Relaxed structures from a DFT study of Zn at the coincidence interface of Ru(0001) with N-terminated WC-type TaN(0001)

They can include metastable forms and reference structures, such as a clean host or a free molecule. Learned potentials proposed many of the starting structures, and made any amorphous part.

A periodic cell (N52Ru95Ta39Zn), relaxed in r2SCAN with the first 42 atoms held:
187
Lattice="10.8172 0 0 -5.4086 9.368 0 -5.4086 3.1227 22.3276" pbc="T T T"
Ta 5.382 3.135 19.034
Ta -2.513 3.827 19.01
Ta 0.411 4.533 19.034
Ta 3.305 5.283 19.022
Ta -4.585 6.02 19.01
Ta -1.65 6.718 19.01
Ta 1.244 7.453 19.029
Ta -6.669 8.159 19.029
Ta -3.723 8.896 19.034
Ta -0.824 9.621 19.022
Ta -8.732 10.321 19.029
Ta -5.82 11.028 19.022
Ta -2.916 11.767 19.061
N -2.916 5.522 20.111
N -0.888 3.342 20.158
N -5.817 4.856 20.158
N -0.02 6.228 20.165
N -4.975 7.676 20.165
N -2.042 8.367 20.158
N -9.161 12.029 20.165
N 2.049 4.13 20.273
N 2.893 6.957 20.268
N 0.831 9.142 20.268
N -7.063 9.834 20.268
N -4.194 10.517 20.273
N -1.194 11.285 20.273
Ru 2.553 5.537 21.945
Ru -0.228 10.146 21.945
Ru -5.663 10.25 21.945
Ru 3.923 3.107 22.012
Ru 1.165 3.283 22.012
Ru -6.988 7.843 22.005
Ru 1.131 7.888 22.005
Ru -8.298 10.202 22.005
Ru -3.017 10.175 22.012
Ru -4.207 3.129 22.051
Ru -1.509 3.239 22.06
Ru -5.596 5.445 22.06
Ru -2.916 5.522 22.095
Ru -0.198 5.599 22.051
Ru -4.342 7.836 22.051
Ru -1.642 7.881 22.06
Ru -2.908 5.523 1.739
Ru -0.213 0.829 1.788
Ru 2.492 0.837 1.809
Ru 5.216 0.836 1.788
Ru 7.922 0.832 1.754
Ru -1.552 3.18 1.756
Ru 1.148 3.184 1.801
Ru 3.855 3.172 1.8
Ru 6.578 3.168 1.762
Ru -0.208 5.546 1.761
Ru 2.497 5.532 1.79
Ru 5.206 5.517 1.754
Ru -4.279 7.848 1.758
Ru -1.559 7.866 1.753
Ru 1.146 7.877 1.752
Ru 3.84 7.854 1.752
Ru -0.187 2.391 3.919
Ru 2.51 2.393 3.93
Ru 5.21 2.397 3.92
Ru 7.927 2.392 3.886
Ru -1.544 4.739 3.87
Ru 1.156 4.738 3.905
Ru 3.856 4.733 3.902
Ru 6.564 4.735 3.87
Ru -2.904 7.087 3.882
Ru -0.197 7.09 3.885
Ru 2.501 7.083 3.904
Ru 5.202 7.074 3.884
Ru -4.25 9.42 3.911
Ru -1.551 9.432 3.909
Ru 1.162 9.429 3.906
Ru 3.863 9.415 3.907
Ru -1.534 3.178 6.047
Ru 6.581 3.175 6.046
Ru -2.892 5.522 6.026
Ru -0.189 5.525 6.041
Ru 5.224 5.518 6.04
Ru -4.25 7.848 6.043
Ru -1.537 7.858 6.044
Ru 1.169 7.866 6.045
Ru 3.867 7.859 6.045
Ru 1.157 3.186 6.064
Ru 3.876 3.179 6.065
Ru 2.515 5.527 6.059
Ru -5.602 10.2 6.061
Ru -2.894 10.199 6.097
Ru -0.173 10.203 6.057
Ru 2.522 10.199 6.053
Ru -1.534 4.741 8.139
Ru 6.584 4.736 8.138
Ru -2.885 7.083 8.148
Ru -0.167 2.381 8.195
Ru 2.532 2.394 8.179
Ru 5.231 2.384 8.194
Ru 7.94 2.389 8.154
Ru 1.182 4.749 8.197
Ru 3.87 4.744 8.181
Ru -0.166 7.081 8.154
Ru 2.524 7.082 8.201
Ru 5.22 7.078 8.165
Ru -4.249 9.42 8.185
Ru -1.525 9.43 8.179
Ru 1.181 9.417 8.197
Ru 3.882 9.418 8.2
Ru 6.669 3.127 10.211
Ru -1.45 3.239 10.22
Ru 5.239 5.416 10.216
Ru -2.895 5.521 10.186
Ru -0.192 5.604 10.211
Ru -4.32 7.776 10.245
Ru -1.608 7.86 10.239
Ru 3.944 3.104 10.264
Ru 1.215 3.255 10.261
Ru 2.561 5.477 10.338
Ru 3.892 7.81 10.289
Ru 1.118 7.886 10.287
Zn -2.924 10.181 10.305
Ru -0.147 10.191 10.325
Ru 2.594 10.231 10.273
Ru -5.591 10.278 10.36
N 4.14 1.936 12.015
N 2.024 4.115 12.02
N 2.881 6.954 11.97
N 0.787 9.137 11.994
N -7.096 9.855 12.004
N -4.216 10.554 12.017
N 7.001 2.683 12.124
N -0.906 3.36 12.133
N 4.988 4.856 12.122
N -0.031 6.2 12.112
N -4.982 7.7 12.115
N -2.101 8.397 12.1
N -2.933 5.536 12.161
Ta 2.466 2.413 13.226
Ta 3.289 5.293 13.249
Ta 1.226 7.455 13.237
Ta -6.695 8.169 13.241
Ta -0.851 9.621 13.242
Ta 2.052 10.323 13.237
Ta 5.351 3.135 13.263
Ta -2.538 3.838 13.259
Ta 0.392 4.546 13.269
Ta -4.604 6.027 13.268
Ta -1.668 6.734 13.258
Ta -3.767 8.905 13.263
Ta -5.843 11.035 13.253
N -3.773 2.641 14.74
N -0.854 3.347 14.748
N 2.055 4.08 14.729
N 4.957 4.814 14.744
N -0.012 6.249 14.739
N 2.886 6.969 14.71
N -5.017 7.694 14.741
N -2.086 8.421 14.739
N 0.817 9.135 14.712
N -7.094 9.841 14.716
N -4.177 10.572 14.73
N -1.277 11.299 14.728
N -2.929 5.528 14.754
Ta 2.479 2.404 16.143
Ta 5.385 3.126 16.143
Ta -2.514 3.839 16.138
Ta 0.4 4.559 16.144
Ta 3.306 5.285 16.139
Ta -4.596 6.01 16.14
Ta -1.675 6.73 16.137
Ta 1.233 7.449 16.135
Ta -6.675 8.168 16.136
Ta -3.756 8.892 16.141
Ta -0.845 9.615 16.135
Ta 2.064 10.329 16.135
Ta -5.839 11.045 16.14
N -3.759 2.637 17.539
N -0.841 3.344 17.537
N 4.963 4.81 17.536
N -2.923 5.525 17.521
N -0.006 6.246 17.538
N -5.007 7.691 17.539
N -2.076 8.419 17.534
N 2.063 4.073 17.56
N 2.891 6.966 17.555
N 0.827 9.135 17.554
N -7.081 9.839 17.556
N -4.16 10.567 17.56
N -1.265 11.298 17.559

A periodic cell (N52Ru95Ta39Zn), relaxed in r2SCAN with the first 42 atoms held:
187
Lattice="10.8172 0 0 -5.4086 9.368 0 -5.4086 3.1227 22.3276" pbc="T T T"
Ta 5.382 3.135 19.034
Ta -2.513 3.827 19.01
Ta 0.411 4.533 19.034
Ta 3.305 5.283 19.022
Ta -4.585 6.02 19.01
Ta -1.65 6.718 19.01
Ta 1.244 7.453 19.029
Ta -6.669 8.159 19.029
Ta -3.723 8.896 19.034
Ta -0.824 9.621 19.022
Ta -8.732 10.321 19.029
Ta -5.82 11.028 19.022
Ta -2.916 11.767 19.061
N -2.916 5.522 20.111
N -0.888 3.342 20.158
N -5.817 4.856 20.158
N -0.02 6.228 20.165
N -4.975 7.676 20.165
N -2.042 8.367 20.158
N -9.161 12.029 20.165
N 2.049 4.13 20.273
N 2.893 6.957 20.268
N 0.831 9.142 20.268
N -7.063 9.834 20.268
N -4.194 10.517 20.273
N -1.194 11.285 20.273
Ru 2.553 5.537 21.945
Ru -0.228 10.146 21.945
Ru -5.663 10.25 21.945
Ru 3.923 3.107 22.012
Ru 1.165 3.283 22.012
Ru -6.988 7.843 22.005
Ru 1.131 7.888 22.005
Ru -8.298 10.202 22.005
Ru -3.017 10.175 22.012
Ru -4.207 3.129 22.051
Ru -1.509 3.239 22.06
Ru -5.596 5.445 22.06
Ru -2.916 5.522 22.095
Ru -0.198 5.599 22.051
Ru -4.342 7.836 22.051
Ru -1.642 7.881 22.06
Ru -2.921 5.524 1.735
Ru -0.226 0.833 1.789
Ru 2.481 0.841 1.802
Ru 5.203 0.837 1.787
Ru 7.908 0.834 1.765
Ru -1.564 3.183 1.752
Ru 1.139 3.188 1.803
Ru 3.844 3.176 1.803
Ru 6.567 3.171 1.76
Ru -0.219 5.548 1.761
Ru 2.485 5.537 1.792
Ru 5.191 5.52 1.754
Ru -4.293 7.85 1.757
Ru -1.572 7.868 1.751
Ru 1.134 7.881 1.75
Ru 3.827 7.857 1.75
Ru -0.217 2.402 3.912
Ru 2.48 2.405 3.931
Ru 5.187 2.404 3.918
Ru 7.9 2.399 3.889
Ru -1.571 4.747 3.868
Ru 1.129 4.745 3.909
Ru 3.827 4.739 3.908
Ru 6.535 4.741 3.866
Ru -2.931 7.091 3.865
Ru -0.222 7.097 3.883
Ru 2.473 7.092 3.921
Ru 5.178 7.08 3.881
Ru -4.279 9.43 3.903
Ru -1.578 9.437 3.903
Ru 1.133 9.436 3.91
Ru 3.836 9.423 3.911
Ru -1.58 3.191 6.038
Ru 6.532 3.189 6.043
Ru -2.934 5.532 6.018
Ru -0.232 5.539 6.042
Ru 5.179 5.529 6.04
Ru -4.296 7.865 6.038
Ru -1.587 7.872 6.037
Ru 3.822 7.866 6.044
Ru 5.175 0.847 6.052
Ru 1.114 3.194 6.074
Ru 3.834 3.183 6.074
Ru 2.472 5.542 6.072
Ru 1.122 7.874 6.051
Ru -5.642 10.212 6.056
Ru -2.942 10.208 6.065
Ru 2.475 10.212 6.065
Ru -1.593 4.76 8.135
Ru 6.526 4.752 8.137
Ru -2.947 7.091 8.136
Ru -0.251 2.398 8.197
Ru 2.462 2.406 8.194
Ru 5.192 2.389 8.209
Ru 7.871 2.404 8.153
Ru 1.123 4.764 8.19
Ru 3.814 4.752 8.188
Ru -0.23 7.098 8.16
Ru 2.464 7.109 8.217
Ru 5.162 7.091 8.158
Ru -4.312 9.438 8.191
Ru -1.587 9.437 8.181
Ru 1.121 9.427 8.167
Ru 3.817 9.439 8.166
Ru 3.839 3.12 10.219
Ru -1.497 3.301 10.246
Ru 1.153 3.26 10.229
Ru 5.186 5.436 10.214
Ru -2.936 5.532 10.183
Ru -0.24 5.615 10.21
Ru -4.363 7.829 10.217
Ru -1.68 7.908 10.214
Ru -3.047 10.222 10.234
Ru 6.559 3.161 10.268
Ru 2.503 5.497 10.335
Ru 3.839 7.799 10.312
Ru 1.055 7.877 10.309
Zn 2.484 10.205 10.316
Ru -5.633 10.264 10.343
Ru -0.357 10.205 10.371
N 4.216 1.905 12.022
N 2.072 4.099 12.016
N 2.935 6.943 11.993
N 0.849 9.137 11.975
N -7.032 9.832 11.994
N -4.137 10.524 12.03
N 7.081 2.601 12.095
N -0.852 3.353 12.121
N 5.027 4.849 12.123
N 0.003 6.188 12.11
N -4.928 7.687 12.118
N -2.03 8.357 12.13
N -2.894 5.518 12.158
Ta 2.517 2.396 13.224
Ta 3.328 5.275 13.249
Ta 1.264 7.444 13.238
Ta -6.643 8.161 13.242
Ta 5.413 3.125 13.252
Ta -2.501 3.815 13.254
Ta 0.437 4.531 13.265
Ta -4.56 6.008 13.268
Ta -1.628 6.711 13.266
Ta -3.71 8.893 13.264
Ta -0.8 9.604 13.255
Ta 2.103 10.303 13.259
Ta -5.804 11.022 13.254
N -3.738 2.631 14.739
N -0.821 3.335 14.742
N 2.089 4.067 14.728
N 4.991 4.803 14.745
N 0.018 6.234 14.739
N 2.916 6.957 14.713
N -4.983 7.686 14.743
N -2.054 8.407 14.748
N 0.847 9.119 14.718
N -7.054 9.832 14.718
N -4.139 10.561 14.73
N -1.239 11.292 14.724
N -2.903 5.513 14.756
Ta 2.504 2.395 16.143
Ta 5.41 3.118 16.141
Ta -2.49 3.831 16.137
Ta 0.424 4.549 16.142
Ta 3.33 5.277 16.138
Ta -4.574 6.001 16.14
Ta -1.652 6.719 16.139
Ta 1.256 7.439 16.136
Ta -6.651 8.159 16.137
Ta -3.731 8.885 16.144
Ta -0.822 9.606 16.14
Ta 2.088 10.32 16.137
Ta -5.814 11.037 16.14
N -3.744 2.632 17.538
N -0.826 3.339 17.536
N 4.978 4.804 17.535
N -2.908 5.518 17.521
N 0.009 6.239 17.539
N -4.993 7.686 17.54
N -2.062 8.413 17.537
N 2.077 4.068 17.56
N 2.905 6.96 17.556
N 0.841 9.129 17.557
N -7.066 9.834 17.557
N -4.146 10.563 17.561
N -1.25 11.295 17.56

A periodic cell (N52Ru95Ta39Zn), relaxed in r2SCAN with the first 42 atoms held:
187
Lattice="10.8172 0 0 -5.4086 9.368 0 -5.4086 3.1227 22.3276" pbc="T T T"
Ta 5.382 3.135 19.034
Ta -2.513 3.827 19.01
Ta 0.411 4.533 19.034
Ta 3.305 5.283 19.022
Ta -4.585 6.02 19.01
Ta -1.65 6.718 19.01
Ta 1.244 7.453 19.029
Ta -6.669 8.159 19.029
Ta -3.723 8.896 19.034
Ta -0.824 9.621 19.022
Ta -8.732 10.321 19.029
Ta -5.82 11.028 19.022
Ta -2.916 11.767 19.061
N -2.916 5.522 20.111
N -0.888 3.342 20.158
N -5.817 4.856 20.158
N -0.02 6.228 20.165
N -4.975 7.676 20.165
N -2.042 8.367 20.158
N -9.161 12.029 20.165
N 2.049 4.13 20.273
N 2.893 6.957 20.268
N 0.831 9.142 20.268
N -7.063 9.834 20.268
N -4.194 10.517 20.273
N -1.194 11.285 20.273
Ru 2.553 5.537 21.945
Ru -0.228 10.146 21.945
Ru -5.663 10.25 21.945
Ru 3.923 3.107 22.012
Ru 1.165 3.283 22.012
Ru -6.988 7.843 22.005
Ru 1.131 7.888 22.005
Ru -8.298 10.202 22.005
Ru -3.017 10.175 22.012
Ru -4.207 3.129 22.051
Ru -1.509 3.239 22.06
Ru -5.596 5.445 22.06
Ru -2.916 5.522 22.095
Ru -0.198 5.599 22.051
Ru -4.342 7.836 22.051
Ru -1.642 7.881 22.06
Ru -2.916 5.522 1.736
Ru 3.835 7.853 1.749
Ru -0.22 0.831 1.797
Ru 2.487 0.837 1.801
Ru 5.21 0.835 1.79
Ru 7.916 0.832 1.753
Ru -1.56 3.18 1.752
Ru 1.145 3.185 1.799
Ru 3.849 3.172 1.802
Ru 6.575 3.167 1.762
Ru -0.214 5.546 1.758
Ru 2.492 5.533 1.789
Ru 5.198 5.518 1.755
Ru -4.288 7.848 1.757
Ru -1.566 7.865 1.751
Ru 1.139 7.878 1.751
Ru -0.201 2.395 3.904
Ru 2.494 2.395 3.937
Ru 5.199 2.397 3.909
Ru 7.916 2.39 3.898
Ru -1.559 4.741 3.864
Ru 1.143 4.739 3.905
Ru 3.84 4.732 3.906
Ru 6.553 4.734 3.869
Ru -2.918 7.084 3.866
Ru -0.208 7.093 3.879
Ru 2.486 7.083 3.905
Ru 5.192 7.076 3.891
Ru -4.267 9.423 3.908
Ru -1.563 9.433 3.901
Ru 1.147 9.43 3.904
Ru 3.852 9.413 3.913
Ru -1.563 3.182 6.036
Ru 6.563 3.174 6.049
Ru -2.915 5.52 6.019
Ru -0.212 5.531 6.04
Ru 5.201 5.521 6.042
Ru -4.27 7.855 6.043
Ru -1.564 7.863 6.033
Ru 1.145 7.869 6.045
Ru 3.841 7.856 6.044
Ru 2.492 10.202 6.045
Ru 1.148 3.186 6.058
Ru 3.848 3.173 6.073
Ru 2.492 5.531 6.057
Ru -5.62 10.2 6.078
Ru -2.911 10.205 6.065
Ru -0.199 10.203 6.062
Ru -1.566 4.749 8.134
Ru 6.552 4.738 8.139
Ru -2.914 7.079 8.131
Ru -0.209 2.403 8.158
Ru 2.474 2.389 8.224
Ru 5.204 2.387 8.19
Ru 7.916 2.379 8.18
Ru 3.84 4.742 8.175
Ru 1.142 4.752 8.189
Ru -0.204 7.095 8.157
Ru 2.491 7.092 8.198
Ru 5.19 7.082 8.159
Ru -4.275 9.43 8.174
Ru -1.555 9.43 8.182
Ru 1.146 9.431 8.203
Ru 3.848 9.416 8.178
Ru 3.882 3.116 10.223
Ru 6.626 3.142 10.223
Ru -1.503 3.255 10.228
Ru 5.199 5.423 10.22
Ru -2.917 5.525 10.176
Ru -0.219 5.617 10.214
Ru -4.336 7.791 10.221
Ru -1.659 7.901 10.212
Ru 1.207 3.32 10.285
Ru 2.513 5.515 10.267
Ru 3.847 7.771 10.303
Ru 1.093 7.884 10.29
Zn -5.645 10.218 10.332
Ru -2.992 10.223 10.308
Ru -0.286 10.209 10.328
Ru 2.529 10.249 10.34
N 4.195 1.908 12.016
N 2.052 4.073 12.042
N 2.917 6.946 12
N 0.824 9.116 11.983
N -7.1 9.843 12.02
N -4.183 10.563 12.022
N 7.038 2.651 12.11
N -0.862 3.312 12.112
N 5 4.848 12.122
N -0.016 6.182 12.116
N -4.965 7.712 12.107
N -2.048 8.364 12.116
N -2.915 5.515 12.156
Ta 2.499 2.386 13.239
Ta 1.249 7.439 13.237
Ta -6.675 8.16 13.244
Ta -3.726 8.901 13.249
Ta 2.076 10.312 13.248
Ta 5.385 3.126 13.257
Ta -2.509 3.82 13.258
Ta 0.414 4.526 13.262
Ta 3.308 5.278 13.254
Ta -4.582 6.019 13.256
Ta -1.65 6.709 13.263
Ta -0.822 9.605 13.253
Ta -5.833 11.02 13.268
N -3.752 2.635 14.738
N -0.836 3.34 14.745
N 2.074 4.065 14.732
N 4.975 4.807 14.742
N 0.002 6.234 14.741
N 2.901 6.958 14.716
N -4.996 7.687 14.738
N -2.067 8.408 14.743
N 0.832 9.119 14.716
N -7.079 9.831 14.725
N -4.151 10.559 14.732
N -1.252 11.288 14.73
N -2.916 5.518 14.752
Ta 2.494 2.394 16.147
Ta 5.4 3.12 16.141
Ta -2.501 3.832 16.137
Ta 0.413 4.55 16.143
Ta 3.319 5.277 16.139
Ta -4.584 6.003 16.136
Ta -1.663 6.72 16.138
Ta 1.245 7.439 16.136
Ta -6.662 8.159 16.138
Ta -3.741 8.884 16.14
Ta -0.832 9.606 16.139
Ta 2.077 10.321 16.139
Ta -5.825 11.037 16.14
N -3.751 2.633 17.539
N -0.833 3.338 17.537
N 4.971 4.806 17.535
N -2.917 5.519 17.52
N 0.002 6.24 17.539
N -4.998 7.686 17.538
N -2.069 8.414 17.536
N 2.071 4.069 17.562
N 2.899 6.961 17.556
N 0.834 9.13 17.557
N -7.072 9.833 17.557
N -4.152 10.562 17.561
N -1.256 11.295 17.561

A periodic cell (N52Ru95Ta39Zn), relaxed in r2SCAN with the first 42 atoms held:
187
Lattice="10.8172 0 0 -5.4086 9.368 0 -5.4086 3.1227 22.3276" pbc="T T T"
Ta 5.382 3.135 19.034
Ta -2.513 3.827 19.01
Ta 0.411 4.533 19.034
Ta 3.305 5.283 19.022
Ta -4.585 6.02 19.01
Ta -1.65 6.718 19.01
Ta 1.244 7.453 19.029
Ta -6.669 8.159 19.029
Ta -3.723 8.896 19.034
Ta -0.824 9.621 19.022
Ta -8.732 10.321 19.029
Ta -5.82 11.028 19.022
Ta -2.916 11.767 19.061
N -2.916 5.522 20.111
N -0.888 3.342 20.158
N -5.817 4.856 20.158
N -0.02 6.228 20.165
N -4.975 7.676 20.165
N -2.042 8.367 20.158
N -9.161 12.029 20.165
N 2.049 4.13 20.273
N 2.893 6.957 20.268
N 0.831 9.142 20.268
N -7.063 9.834 20.268
N -4.194 10.517 20.273
N -1.194 11.285 20.273
Ru 2.553 5.537 21.945
Ru -0.228 10.146 21.945
Ru -5.663 10.25 21.945
Ru 3.923 3.107 22.012
Ru 1.165 3.283 22.012
Ru -6.988 7.843 22.005
Ru 1.131 7.888 22.005
Ru -8.298 10.202 22.005
Ru -3.017 10.175 22.012
Ru -4.207 3.129 22.051
Ru -1.509 3.239 22.06
Ru -5.596 5.445 22.06
Ru -2.916 5.522 22.095
Ru -0.198 5.599 22.051
Ru -4.342 7.836 22.051
Ru -1.642 7.881 22.06
Ru -2.924 5.526 1.735
Ru -0.229 0.836 1.788
Ru 2.477 0.843 1.801
Ru 5.201 0.84 1.788
Ru 7.905 0.839 1.753
Ru -1.57 3.189 1.754
Ru 1.135 3.192 1.802
Ru 3.839 3.181 1.799
Ru 6.561 3.175 1.771
Ru 2.483 5.539 1.792
Ru 5.188 5.523 1.752
Ru -0.224 5.552 1.762
Ru -4.298 7.853 1.758
Ru -1.575 7.871 1.754
Ru 1.131 7.886 1.755
Ru 3.823 7.861 1.754
Ru -0.223 2.408 3.902
Ru 2.471 2.412 3.929
Ru 5.177 2.414 3.91
Ru 7.892 2.408 3.892
Ru 3.82 4.745 3.92
Ru 6.528 4.747 3.874
Ru -1.581 4.753 3.879
Ru 1.121 4.752 3.907
Ru -2.939 7.097 3.868
Ru -0.23 7.106 3.888
Ru 2.465 7.098 3.914
Ru 5.166 7.09 3.883
Ru -4.288 9.437 3.903
Ru -1.585 9.444 3.901
Ru 1.126 9.447 3.925
Ru 3.828 9.43 3.905
Ru -1.594 3.202 6.039
Ru -2.943 5.544 6.019
Ru -0.248 5.548 6.044
Ru 5.161 5.547 6.039
Ru -4.309 7.878 6.038
Ru -1.599 7.883 6.035
Ru -0.258 0.854 6.055
Ru 2.45 0.851 6.065
Ru 5.17 0.852 6.059
Ru 7.87 0.855 6.052
Ru 1.102 3.206 6.067
Ru 3.814 3.2 6.064
Ru 6.521 3.198 6.071
Ru 2.463 5.549 6.071
Ru 1.108 7.893 6.06
Ru 3.802 7.891 6.054
Ru -1.608 4.766 8.146
Ru 6.508 4.765 8.136
Ru -2.962 7.109 8.125
Ru -0.261 2.413 8.187
Ru 2.441 2.417 8.192
Ru 5.158 2.408 8.178
Ru 7.857 2.413 8.165
Ru 1.106 4.783 8.184
Ru 3.806 4.764 8.202
Ru -0.251 7.112 8.153
Ru 2.452 7.106 8.199
Ru 5.141 7.12 8.15
Ru -4.332 9.445 8.186
Ru -1.605 9.451 8.172
Ru 1.103 9.472 8.218
Ru 3.775 9.458 8.228
Ru 3.772 3.13 10.246
Ru 1.121 3.279 10.203
Ru 5.166 5.481 10.247
Ru -2.929 5.575 10.188
Ru -0.251 5.639 10.216
Ru -4.381 7.828 10.209
Ru -1.698 7.925 10.201
Ru -3.067 10.227 10.234
Zn 6.543 3.222 10.275
Ru -1.484 3.276 10.253
Ru 2.498 5.488 10.35
Ru 3.797 7.83 10.28
Ru 1.041 7.916 10.265
Ru -5.666 10.265 10.324
Ru -0.358 10.17 10.359
Ru 2.421 10.281 10.404
N 4.254 1.916 12.002
N 2.081 4.1 12.014
N 2.927 6.933 11.992
N 0.862 9.13 11.968
N -7.027 9.837 11.989
N -4.13 10.524 12.031
N 7.102 2.582 12.071
N -0.848 3.341 12.128
N 5.036 4.8 12.116
N 0.007 6.168 12.12
N -4.917 7.686 12.119
N -2.023 8.342 12.13
N -2.891 5.486 12.153
Ta 2.538 2.388 13.216
Ta 1.271 7.433 13.233
Ta -6.639 8.148 13.235
Ta -0.797 9.603 13.246
Ta 5.435 3.104 13.268
Ta -2.488 3.794 13.263
Ta 0.447 4.52 13.272
Ta 3.341 5.27 13.253
Ta -4.562 5.999 13.252
Ta -1.627 6.697 13.26
Ta -3.701 8.887 13.263
Ta 2.115 10.299 13.261
Ta -5.791 11.019 13.254
N -3.726 2.616 14.739
N -0.812 3.329 14.746
N 2.1 4.061 14.727
N 4.997 4.799 14.743
N 0.023 6.228 14.74
N 2.922 6.954 14.712
N -4.979 7.681 14.739
N -2.05 8.4 14.745
N 0.853 9.115 14.713
N -7.05 9.825 14.718
N -4.129 10.556 14.729
N -1.232 11.282 14.724
N -2.898 5.508 14.752
Ta 2.51 2.39 16.142
Ta 5.415 3.114 16.141
Ta -2.484 3.826 16.139
Ta 0.43 4.545 16.144
Ta 3.335 5.273 16.138
Ta -4.569 5.998 16.136
Ta -1.648 6.715 16.138
Ta 1.26 7.435 16.134
Ta -6.646 8.155 16.135
Ta -3.726 8.88 16.143
Ta -0.818 9.601 16.138
Ta 2.093 10.314 16.142
Ta -5.808 11.032 16.14
N -3.741 2.629 17.539
N -0.823 3.335 17.537
N 4.982 4.802 17.535
N -2.906 5.516 17.52
N 0.012 6.237 17.539
N -4.989 7.683 17.538
N -2.059 8.41 17.535
N 2.081 4.065 17.56
N 2.907 6.959 17.555
N 0.842 9.126 17.556
N -7.062 9.83 17.557
N -4.142 10.56 17.561
N -1.246 11.292 17.559
